First-principles data

SrFe2Se6 (P-31m)
functional: DFT-PBEsol
density: 5.517 g/cm³
mean distance to the nearest neighbour: 2.437 Å
lattice constant a: 6.497 Å
mean distance from the Se site to its 2 nearest neighbours: 2.349 Å

Cd<sub>3</sub>Sn<sub>2</sub>Se<sub>2</sub>Te<sub>3</sub> (C2/m)
functional: PET-OMat-S (machine-learned potential)
volume: 28.7 Å³/atom

Zr<sub>4</sub>FeCo (I422)
functional: DFT-PBEsol
energy of formation: -0.24 eV/atom

SnV2S6 (C2/m), spins alternating (010) planes
functional: HSE06+D3(BJ)
net moment: 0.02 μB/atom